Calculated properties

tungsten silicide (space group I4/mmm, No. 139), Pt substituting for W at the (110) stacking fault, with a shift of 1/4[1-11]
functional: RPBE on r2SCAN geometries
remark: not checked against measurements
segregation energy (on the site nearest the fault plane, negative if bound): 0.312 eV
segregation energy (on the lowest site near the fault, negative if bound): -0.332 eV

platinum (space group Fm-3m, No. 225), Li replacing Pt at the peak of the γ-surface path for a 1/6[11-2] displacement on (111)
functional: r²SCAN
remark: not checked against measurements
segregation energy (on the site nearest the fault plane, negative if bound): 0.073 eV
segregation energy (on the lowest site near the fault, negative if bound): -0.044 eV
change in the fault energy per 1% of sites (estimated for a dilute random solution): -4.1 mJ/m²

Ir (space group Fm-3m), Ag on Ir's site at the coherent twin boundary on (111)
functional: PBEsol on r2SCAN geometries
remark: not checked against measurements
segregation energy (on the site nearest the fault plane, negative if bound): -0.162 eV

O substituting for one Co atom at a depth of 3.0 Å in Co/Si-terminated CoSi(100), O relaxes off the site
functional: BEEF-vdW on rescaled rev-vdW-DF2 geometries
remark: the same calculation in rev-vdW-DF2 missed its lab check on pure metals; run without spin, though it may be magnetic
segregation energy (from the like site 4.3 Å deep, negative if this site is favored): -0.38 eV